Simulation summary

| crystal | symmetry | case | theory | remark | defect formation energy [eV] |
|---|---|---|---|---|---|
| ordered Si0.5Ge0.125Sn0.375 | P2, No. 3 | neutral vacant silicon site (VSi) (site 2 of 3), 32-atom cell, from the pure elements | r2SCAN+SOC | doubtful: it includes the strain energy of another functional's geometry | 1.85 |
| Ge2SbGaTe5 | P3m1, No. 156 | neutral vacant tellurium site (VTe) (next to 6 Ge), 36-atom cell, from the pure elements | LDA | doubtful: it includes the strain energy of another functional's geometry | 1.59 |
| ordered Mg0.5Zn0.5O | R-3m, No. 166 | neutral antisite magnesium on the zinc sublattice (MgZn), 28-atom cell, from the pure elements | PBEsol | - | -2.91 |
| ordered W0.5Mo0.5N | P3m1, No. 156 | neutral vacant tungsten site (VW) (site 1 of 2), 32-atom cell, from the pure elements | r2SCAN | doubtful: it includes the strain energy of another functional's geometry | 0.33 |
| Li16Nb2N8O | R-3 | neutral O interstitial, 27-atom cell, from the pure elements | PBE | - | -0.50 |
| Zr4Co4BiSb3 | P-43m, No. 215 | neutral vacant zirconium site (VZr) (site 1 of 2), 24-atom cell, from the pure elements | PBE | - | 3.93 |
| LiC | Immm | neutral C interstitial, 32-atom cell, C-rich | PBE | - | 1.89 |
| Ga6SbBi5 | Pmm2, No. 25 | neutral vacant gallium site (VGa) (site 4 of 4), 24-atom cell, from the pure elements | LDA | doubtful: it includes the strain energy of another functional's geometry | 1.24 |
| TiSn2S3Se3 | P3m1, No. 156 | neutral vacant tin site (VSn) (site 1 of 2), 36-atom cell, from the pure elements | r2SCAN | doubtful: it includes the strain energy of another functional's geometry | 3.21 |
| Ga2Te2S | Cc, No. 9 | neutral vacant gallium site (VGa) (next to 2 S and 2 Te), 40-atom cell, from the pure elements | LDA | doubtful: it includes the strain energy of another functional's geometry | 2.37 |
| half-Heusler NiMnSb | - | neutral vacant antimony site (VSb), 24-atom cell, from the pure elements | r2SCAN | doubtful: it includes the strain energy of another functional's geometry | 3.98 |
| Si3C | P3m1 | neutral Si vacancy (site 1 of 9), 36-atom cell, C-rich | PET-OMAD-S (machine-learned potential) | - | 4.16 |